Simulation summary

| compound | case | method | remark | ΔEB(O 1s, initial state) with respect to the pristine-film O average [eV] | initial-state O 1s core-level binding energy shift relative to the same atom in the defect-free structure [eV] |
|---|---|---|---|---|---|
| InGaZnO4 in a low-density amorphous state at 4.75 g/cm³ | O atom (bonded to 2 In and 1 Ga; 3.45 Å from the defect) at an O vacancy (charge 0; the missing O was bonded to 3 In and 1 Ga; nearest metals In at 2.0 Å, Ga at 2.0 Å, In at 2.2 Å, In at 2.5 Å and Zn at 3.5 Å) | r2SCAN | not checked against measurements; a learned potential made the glass; with the core hole its sign may differ | -0.47 | -0.15 |
| In-Zn-O in the amorphous phase (In:Zn at. ratio 1:3) | O atom (bonded to 1 In and 3 Zn; 3.40 Å from the defect) at an O vacancy (charge +2; the missing O was bonded to 2 In and 2 Zn; nearest metals In at 2.2 Å, Zn at 2.5 Å, Zn at 2.5 Å, In at 2.7 Å and In at 3.2 Å) | r2SCAN | not checked against measurements; a learned potential made the glass; without the cell's charged background, about 0.2 eV higher per unit of positive charge; with the core hole its sign may differ | 0.01 | 0.07 |
| a-In–Ga–Zn–O with cation ratio In:Ga:Zn = 10:1:1 | O atom (bonded to 3 In; 2.95 Å from the defect) at an O vacancy holding one H (charge +1; as H on metal; the missing O was bonded to 4 In; nearest metals In at 2.2 Å, In at 2.2 Å, In at 2.5 Å, In at 3.1 Å and Zn at 3.4 Å) | r2SCAN | not checked against measurements; a learned potential made the glass; without the cell's charged background, about 0.2 eV higher per unit of positive charge; with the core hole its sign may differ | -0.10 | -0.10 |
| In-Ga-O in the amorphous phase (In:Ga at. ratio 3:1) | O atom (bonded to 4 In; 3.67 Å from the defect) at an O vacancy holding one H (charge +1; as H on metal; the missing O was bonded to 3 In and 1 Ga; nearest metals In at 2.0 Å, In at 2.2 Å, In at 2.3 Å, Ga at 2.9 Å and In at 3.7 Å) | r2SCAN | not checked against measurements; a learned potential made the glass; without the cell's charged background, about 0.2 eV higher per unit of positive charge; with the core hole its sign may differ | -0.04 | -0.23 |
| a-In–Ga–Zn–O with cation ratio In:Ga:Zn = 5:1:3 | O atom (bonded to 3 In and 1 Zn; 2.50 Å from the defect) at an O vacancy holding two H (charge 0; as two H on metals; the missing O was bonded to 3 In and 1 Ga; nearest metals Ga at 1.9 Å, In at 2.3 Å, In at 2.3 Å, In at 2.4 Å and In at 3.5 Å) | r2SCAN | not checked against measurements; a learned potential made the glass; with the core hole its sign may differ | -0.08 | 0.11 |
| a-In–Ga–Zn–O with cation ratio In:Ga:Zn = 1:3:2 | O atom (bonded to 2 Ga and 1 Zn; 3.97 Å from the defect) at interstitial H (charge -1; as H on metal; nearest metals Zn at 1.7 Å, Zn at 1.7 Å, Ga at 2.8 Å, Ga at 3.0 Å and Ga at 3.4 Å) | r2SCAN | not checked against measurements; a learned potential made the glass; usually not the lowest form at this charge; without the cell's charged background, about 0.2 eV higher per unit of positive charge; with the core hole its sign may differ | 0.26 | 0.11 |
| amorphous In-Ga-Zn oxide (In:Ga:Zn = 4:1:1) | O atom (bonded to 2 In, 1 Ga and 1 Zn; 2.91 Å from the defect) at interstitial H (charge +1; as a hydroxyl; nearest metals Ga at 2.4 Å, In at 2.6 Å, In at 2.6 Å, In at 2.9 Å and Ga at 3.2 Å) | r2SCAN | not checked against measurements; a learned potential made the glass; without the cell's charged background, about 0.2 eV higher per unit of positive charge; with the core hole its sign may differ | 0.21 | 0.10 |
| amorphous Ga2O3 (a-Ga2O3) | O atom (bonded to 3 Ga; 3.71 Å from the defect) at an O vacancy holding two H (charge +2; as one H on metal and a hydroxyl; the missing O was bonded to 4 Ga; nearest metals Ga at 1.8 Å, Ga at 2.1 Å, Ga at 2.2 Å, Ga at 2.4 Å and Ga at 3.3 Å) | r2SCAN | not checked against measurements; a learned potential made the glass; without the cell's charged background, about 0.2 eV higher per unit of positive charge; with the core hole its sign may differ | 0.17 | 0.07 |
| a-In–Ga–Zn–O with cation ratio In:Ga:Zn = 2:2:1 | O atom (bonded to 1 In, 1 Ga and 1 Zn; 3.85 Å from the defect) at interstitial H (charge +1; as a hydroxyl; nearest metals In at 2.3 Å, In at 2.6 Å, In at 2.7 Å, In at 2.7 Å and Ga at 3.0 Å) | r2SCAN | not checked against measurements; a learned potential made the glass; includes a lasting rearrangement of the glass; without the cell's charged background, about 0.2 eV higher per unit of positive charge; with the core hole its sign may differ | -0.70 | -0.08 |
| amorphous In-Ga-Zn oxide (In:Ga:Zn = 3:1:2) | O atom (bonded to 3 Ga; 2.67 Å from the defect) at interstitial H (charge -1; as H on metal; nearest metals Zn at 1.7 Å, Ga at 1.8 Å, In at 2.6 Å, Ga at 3.2 Å and Zn at 3.2 Å) | r2SCAN | not checked against measurements; a learned potential made the glass; usually not the lowest form at this charge; without the cell's charged background, about 0.2 eV higher per unit of positive charge; with the core hole its sign may differ | -0.43 | -0.30 |
| Ga-Zn-O in the amorphous phase (Ga:Zn at. ratio 1:5) | O atom (bonded to 4 Zn; 3.39 Å from the defect) at interstitial H (charge +1; as a hydroxyl; nearest metals Zn at 2.4 Å, Zn at 2.6 Å, Zn at 2.6 Å, Zn at 2.6 Å and Zn at 2.7 Å) | r2SCAN | not checked against measurements; a learned potential made the glass; without the cell's charged background, about 0.2 eV higher per unit of positive charge; with the core hole its sign may differ | 0.05 | 0.18 |
| a-In–Ga–Zn–O with cation ratio In:Ga:Zn = 2:1:2 | O atom (bonded to 1 In and 3 Zn; 2.45 Å from the defect) at an O vacancy (charge +2; the missing O was bonded to 1 Ga and 3 Zn; nearest metals Ga at 2.1 Å, Zn at 2.2 Å, Zn at 2.3 Å, Zn at 2.7 Å and Zn at 3.2 Å) | r2SCAN | not checked against measurements; a learned potential made the glass; includes a lasting rearrangement of the glass; without the cell's charged background, about 0.2 eV higher per unit of positive charge; with the core hole its sign may differ | 0.40 | 0.65 |
| In-Zn-O in the amorphous phase (In:Zn at. ratio 1:1) | O atom (bonded to 1 In and 3 Zn; 3.41 Å from the defect) at an O vacancy (charge +2; the missing O was bonded to 2 In and 2 Zn; nearest metals Zn at 2.3 Å, In at 2.5 Å, In at 2.7 Å, Zn at 3.1 Å and Zn at 3.2 Å) | r2SCAN | not checked against measurements; a learned potential made the glass; without the cell's charged background, about 0.2 eV higher per unit of positive charge; with the core hole its sign may differ | 0.08 | -0.18 |
| a-In–Ga–Zn–O with cation ratio In:Ga:Zn = 1:2:1 | O atom (bonded to 1 In, 1 Ga and 1 Zn; 2.69 Å from the defect) at an O vacancy (charge +2; the missing O was bonded to 3 In; nearest metals In at 2.3 Å, In at 2.5 Å, In at 2.7 Å, Ga at 3.3 Å and Ga at 3.9 Å) | r2SCAN | not checked against measurements; a learned potential made the glass; without the cell's charged background, about 0.2 eV higher per unit of positive charge; with the core hole its sign may differ | 0.69 | 0.57 |
| amorphous In2O3 | O atom (bonded to 3 In; 3.85 Å from the defect) at an O vacancy (charge 0; the missing O was bonded to 4 In; nearest metals In at 1.8 Å, In at 2.0 Å, In at 2.6 Å, In at 3.0 Å and In at 3.7 Å) | r2SCAN | not checked against measurements; a learned potential made the glass; it may ionize in a larger cell; with the core hole its sign may differ | 0.17 | 0.11 |
| amorphous In-Ga-Zn oxide (In:Ga:Zn = 1:1:4) | O atom (bonded to 1 Ga and 2 Zn; 2.70 Å from the defect) at interstitial H (charge -1; as H on metal; nearest metals Zn at 1.7 Å, Zn at 1.7 Å, In at 2.8 Å, Ga at 3.0 Å and Zn at 3.4 Å) | r2SCAN | not checked against measurements; a learned potential made the glass; usually not the lowest form at this charge; without the cell's charged background, about 0.2 eV higher per unit of positive charge; with the core hole its sign may differ | -0.08 | -0.11 |
| a-In–Ga–Zn–O with cation ratio In:Ga:Zn = 4:2:3 | O atom (bonded to 2 In and 1 Zn; 2.77 Å from the defect) at an O vacancy holding one H (charge -1; as H on metal; the missing O was bonded to 2 In and 2 Zn; nearest metals Zn at 1.8 Å, Zn at 1.9 Å, In at 2.1 Å, In at 2.5 Å and Zn at 3.6 Å) | r2SCAN | not checked against measurements; a learned potential made the glass; it may ionize in a larger cell; metals trap two of the electrons, and in HSE06 such forms are almost never as stable as charge +1; without the cell's charged background, about 0.2 eV higher per unit of positive charge; with the core hole its sign may differ | -0.16 | 0.28 |
| a-In–Ga–Zn–O with cation ratio In:Ga:Zn = 2:1:1 | O atom (bonded to 1 Ga and 2 Zn; to 1 In, 1 Ga and 1 Zn without the defect; 2.39 Å from the defect) at an O vacancy (charge +2; the missing O was bonded to 2 In and 2 Zn; nearest metals Zn at 1.8 Å, Zn at 2.1 Å, In at 2.3 Å, In at 2.7 Å and Ga at 3.3 Å) | r2SCAN | not checked against measurements; a learned potential made the glass; includes a lasting rearrangement of the glass; without the cell's charged background, about 0.2 eV higher per unit of positive charge; with the core hole its sign may differ | 0.06 | 0.00 |
| Ga-Zn-O in the amorphous phase (Ga:Zn at. ratio 1:1) | O atom (bonded to 1 Ga and 2 Zn; 3.72 Å from the defect) at interstitial H (charge -1; as a hydroxyl; nearest metals Ga at 2.4 Å, Zn at 2.4 Å, Zn at 2.7 Å, Zn at 3.1 Å and Zn at 3.2 Å) | r2SCAN | not checked against measurements; a learned potential made the glass; metals trap two of the electrons, and in HSE06 such forms are almost never as stable as charge +1; includes a lasting rearrangement of the glass; without the cell's charged background, about 0.2 eV higher per unit of positive charge; with the core hole its sign may differ | -0.39 | -0.11 |
| amorphous In-Ga-Zn oxide (In:Ga:Zn = 1:1:2) | O atom (neighbours Zn at 1.83 Å (which has 3 O), Ga at 1.85 Å (4 O), Zn at 1.95 Å (5 O); 3.45 Å from the defect) at an O vacancy holding one H (charge -1; as H on metal; the missing O was bonded to 1 Ga and 2 Zn; nearest metals Ga at 1.8 Å, Zn at 2.0 Å, Zn at 2.6 Å, Zn at 3.2 Å and Zn at 3.7 Å) | r2SCAN | not checked against measurements; a learned potential made the glass; it may ionize in a larger cell; metals trap two of the electrons, and in HSE06 such forms are almost never as stable as charge +1; includes a lasting rearrangement of the glass; without the cell's charged background, about 0.2 eV higher per unit of positive charge; with the core hole its sign may differ | -0.11 | 0.48 |
| a-In–Ga–Zn–O with cation ratio In:Ga:Zn = 3:1:1 | O atom (bonded to 3 In and 1 Ga; 3.42 Å from the defect) at an O vacancy holding one H (charge +1; as H on metal; the missing O was bonded to 2 In and 1 Ga; nearest metals Ga at 1.6 Å, In at 2.2 Å, In at 2.6 Å, In at 3.2 Å and In at 3.6 Å) | r2SCAN | not checked against measurements; a learned potential made the glass; without the cell's charged background, about 0.2 eV higher per unit of positive charge; with the core hole its sign may differ | 0.33 | -0.23 |